Computed values

hübnerite (manganese tungstate), temperature: 300 | Boltzmann equation in the hybrid HSE06 | mean frequency-normalised phonon linewidth at 300 K from HSE06 Boltzmann transport: 2.22 % | off-diagonal fraction κ_OD/κ_L at 300 K from phonon Boltzmann transport at the HSE06 level: 7.09 %
hexagonal PTi₂ (space group P6̄2m) | r2SCAN, intrinsic part, bands filled at 300 K | r2SCAN spin Hall conductivity with spin polarization parallel to the spin current: 133 ħ/e S/cm | intrinsic spin Hall conductivity calculated with r²SCAN: -174 ħ/e S/cm